Calculated properties

Pb4SSe3 (P21/m), (001) surface, 12.1 Å film | TASK | ionization potential: 4.5 eV